Simulation summary

pristine (001) facet of m-HfO₂, C atom (bonded to H, 2 C and Ru, and to Hf of the surface; one of 2 alike) of intact adsorbed Ru(EtCp)2, surface coverage 0.95 nm⁻² / r²SCAN ΔSCF on r²SCAN+rVV10 geometries (remark: not checked against measurements; the surface is metastable, as it has a lower form; partly dissociated, with a bond stretched by over 18%; a bond of the surface opens) / core-level C 1s binding-energy shift (relative to C bonded to H, 2 C and Ru in gaseous Ru(EtCp)2, a mean over 2 such atoms): 0.14 eV / initial-state part of the C 1s shift (relative to C bonded to H, 2 C and Ru in gaseous Ru(EtCp)2, a mean over 2 such atoms): 1.31 eV / final-state (screening) part of the C 1s shift (relative to C bonded to H, 2 C and Ru in gaseous Ru(EtCp)2, a mean over 2 such atoms): -1.17 eV
SiH₃-H Si-H oxidation by H₂O₂ with HF, aqueous, 3 extra explicit water molecules, etchant 1 M with components pre-complexed, non-lowest alternative, multi-step oxidation / LC-ωPBE-D3(BJ)/SMD//B3LYP-D4 (remark: this method missed its lab check) / largest free energy barrier at 25 °C measured from the reactants or any preceding minimum: 156.8 kJ/mol
Si vacancy defect near the (001) Si/Si₂N₂O interface, 2.3 Å on the Si side of interface 1, site bonded to 4 Si atoms / DFT-r2SCAN (remark: one site in one model; one charge is only metastable; a nearby site is lower; a lower state of another sort isn't counted; not converged with the cell's size; the same calculation in HSE06 missed its lab check) / -1/-2 CTL with respect to the VBM of Si: 0.95 eV
TiO₂ glass, reaction Ti-O + HBr → Ti-Br + H-O of one molecule with one Ti-O bond, attack on Ti bonded to 6 O, cleaving one typical 1.74 Å bond to O that bridges 2 Ti at 165° / r²SCAN on r²SCAN+rVV10 geometries (remark: the same calculation in r2SCAN+rVV10 missed its lab check on reaction energies; a learned potential made the glass; other bonds change too; the search is unsure in glasses with a metal; the molecule splits at another bond first; the attacked bond doesn't fully break) / energy of reaction from the separated gas molecule and glass, negative when energetically favored: 2.10 eV
4H-SiC (P6₃mc, No. 186), Ca_Si, 4H polytype, charge 0, spin 1, on the quasi-cubic site of Si, about Cs symmetry, nucleus: C with 3 Si at 1.81 to 1.82 Å and 1 Ca at 2.23 Å, 3.72 Å from the atom with the most spin / PBEsol on HSE06 geometries / isotropic ¹³C hyperfine coupling constant: 7.35 MHz / b(¹³C) (where A∥ = a + 2b): 11.1 MHz / spin-up minus spin-down electron count in the atom's Voronoi cell: 0.232 electrons
clean InAs(001)-β2(2×4), reaction AsH3(g) → AsH2* + H* (dissociative adsorption; AsH2 goes to the In atom and H to the As atom) at a threefold atom at the trench's edge and the dimer atom that it bears (bare In and bare As), 2.96 nm² cell / transition-state theory on rev-vdW-DF2//r²SCAN+rVV10 (remark: r2SCAN+rVV10 missed its lab check on barriers) / log₁₀ of the rate of crossing the barrier from the gas, per free site, in s⁻¹, at p = 1 Torr and T = 400 °C: -1.7 / log₁₀ of the rate of crossing the barrier from the gas, per free site, in s⁻¹, at p = 1 Torr and T = 550 °C: -0.9 / log₁₀ of the rate of crossing the barrier from the gas, per free site, in s⁻¹, at p = 1 Torr and T = 700 °C: -0.3 / common logarithm of the rate constant in s⁻¹ for the adsorbed reactant to cross the barrier at 400 °C: 5.3 / common logarithm of the rate constant in s⁻¹ for the adsorbed reactant to cross the barrier at 550 °C: 6.5 / common logarithm of the rate constant in s⁻¹ for the adsorbed reactant to cross the barrier at 700 °C: 7.4
pristine Ru(0001) slab, band of the rock of CH3 bonded to C (the 2nd highest in wavenumber of 5 such; 2 modes per cell) at the reacting site after the step SiH3(NiPr2) → SiH3* + NiPr2*, lateral cell size 1.0 nm² / r²SCAN+rVV10 (remark: not checked against measurements; the product may have lower forms) / surface-normal component of the infrared intensity per cell: 3.1 km/mol
the reaction Ir(CH2CHCH2)2* → Ir(CH2CHCH2)* + CH2CHCH2* on Ir(100) / r²SCAN+rVV10//rev-vdW-DF2 (remark: the same calculation in rev-vdW-DF2 missed its lab check; close to its periodic image, so may depend on the cell's size; an earlier saddle may be higher) / transition-state energy relative to the adsorbed reactant: 0.22 eV
the intermediate in the aqueous cleavage of the Ge-O bond of GeH(SiH3)2-OH (a cluster model of SiGe) by water, 3 further explicit waters, in pure water, associative path; at this point: adduct / ωB97M-V/SMD//B3LYP-D4 / WBI(Ge–O_leaving): 0.33 / q_IAO(central Ge): 0.43 e / charge of the departing O atom in the intrinsic atomic orbital basis: -0.72 e
aqueous conversion of [TaO(C6H5O7)(OH)2]²⁻ (distorted octahedral, singlet, ligand bound by 1 alcohol O and 2 carboxyl O, protonated at carboxyl O) to [Ta(C6H5O7)(OH)4]²⁻ (octahedral, singlet, ligand bound by 1 alcohol O and 1 carboxyl O, protonated at carboxyl O), balanced by liquid water; ligand, in any protonation state: citrate / ωB97M-V/SMD//B3LYP-D4 with no outer waters (remark: not checked against measurements) / standard ΔG at 25 °C: 28.4 kJ/mol
bilayer heterojunction with a BN top layer and a polar CuBiP₂Se₆ bottom layer, commensurate √7×√7/1×1 stack, 19° relative rotation, matching strain applied to the polar layer, its dipole moment directed away from BN, which faces its copper-free side / optB86b-vdW (remark: not checked against measurements; sensitive to the choice of valence shells) / interlayer binding energy per unit area: 18.57 meV/Å^2 / perpendicular distance between facing atomic planes of neighbouring layers: 3.440 Å
single adatom of W on the Cu(111) substrate capped with one pseudomorphic Ru layer / r²SCAN+rVV10 (remark: this method missed its lab check on metal adatoms; the adatom is metastable, as it's lower once it enters or rearranges the surface; the adatom is partly embedded, or the surface buckles under it; the slab's magnetism may be an artefact; the added element's arrangement is assumed) / Eb of the adatom relative to the free atom (negative = bound): -8.137 eV
AuAl2 (Fm-3m), free-standing 2.34 nm thick (110) film, 11 atomic layers, 300 K, current along [1-10] / DFT-r2SCAN (remark: not checked against measurements) / Sharvin conductance per unit width: 18.8 G₀/nm / conductance per unit cross-section in the ballistic limit: 0.625 ×10¹⁵ S/m² / ballistic conductance per area normalized to the bulk value: 0.878 / (σ/τ)/(σ/τ)_bulk at equal constant τ: 0.773
C-for-O substitution with extra F near the interface of a-SiO₂ capping a-InGaZnO₄ (model 2), d_int = 1.9 Å (in a-InGaZnO₄, from interface #1) / HISS (remark: one site in one model; shallow levels aren't counted; includes a wider rearrangement of the stack; its depth differs with its charge) / charge state stable throughout the band gap of amorphous InGaZnO₄: 5 e
an As dangling bond (backed by one As, one Ga and one In) with added SH near the interface of Al2O3 on As-terminated In0.5Ga0.5As(001), 1.3 Å into the In0.5Ga0.5As from interface 2, the lower As-terminated (001) face of In0.5Ga0.5As against Al2O3 / DFT-r2SCAN (remark: one site in one model; one charge is only metastable; a lower structure may be missing; the passivant also bonds to other atoms; the passivant doesn't stay bonded at the defect; the defect moves or rebonds away from this site; a nearby site is lower; a lower state of another sort isn't counted; its depth differs with its charge; the same calculation in HSE06 missed its lab check) / thermodynamic charge-state transition energy (0/-1) from the valence band top of In₀.₅Ga₀.₅As: 0.46 eV / thermodynamic charge-state transition energy (0/-2) from the valence band top of In₀.₅Ga₀.₅As: 0.38 eV
the first transition state in the aqueous cleavage of the Si-N bond of Si(OH)3-NH2 (a cluster model of silicon nitride) by HF, 6 further explicit waters, etchant at 1 mol/L, associative path; at this point: Si-F forms / B3LYP-D4/C-PCM / Si–N distance to the leaving group: 1.843 Å / imaginary frequency magnitude: 110 cm⁻¹ / d(Si–F) of the forming bond: 2.481 Å / ∠(forming bond, bond to LG): 171 deg